Calculated properties

tetragonal PtLiZn (I4mm); GGA-PBEsol; formation enthalpy -0.47 eV atom⁻¹
InB4P4Sb (Imm2); GGA-PBEsol; formation enthalpy 0.01 eV atom⁻¹
hexagonal ordered LaZn0.5Cd1.5 (P-6m2); LDA+SOC (remark: doubtful: it includes the strain energy of another functional's geometry); formation enthalpy -0.32 eV atom⁻¹
orthorhombic Ti6Nb3Ni2Pd (Cmmm); r²SCAN; formation enthalpy -0.21 eV atom⁻¹
tetragonal Ta4MoC4 (I4/m); r²SCAN; formation enthalpy -0.67 eV atom⁻¹
HfPd2O6 (P-31m); vdW-DF-cx; formation enthalpy -1.51 eV atom⁻¹
Ba2MgCd3Ge4 (C222); r²SCAN; formation enthalpy -0.46 eV atom⁻¹
orthorhombic strontium carbonate (Ama2); SevenNet-l3i5 (machine-learned potential); formation enthalpy -2.26 eV atom⁻¹; vs experiment: SrCO3 (Pnma): formation enthalpy = -1219.2 kJ/mol (298 K)
tetragonal MoRhAl (I4mm); HSE; formation enthalpy -0.59 eV atom⁻¹
tetragonal Cu4Si (I-42m); GGA-PBEsol; formation enthalpy 0.07 eV atom⁻¹
orthorhombic Hf4CN3 (Pmmm); AM05; formation enthalpy -1.83 eV atom⁻¹
cubic ScPt2In (Fm-3m); mBEEF; formation enthalpy -1.01 eV atom⁻¹
tetragonal NbCu2Zn3 (P4/mmm); PET-OMat-S (machine-learned potential); formation enthalpy -0.10 eV atom⁻¹
tetragonal MgZr2Rh (P4mm); HSE; formation enthalpy -0.50 eV atom⁻¹
hexagonal Y3PtZn3Si2 (P-62m); vdW-DF-cx (remark: doubtful: it includes the strain energy of another functional's geometry); formation enthalpy -0.80 eV atom⁻¹
rhombohedral NaInS2 (R-3m); vdW-DF2; formation enthalpy -1.07 eV atom⁻¹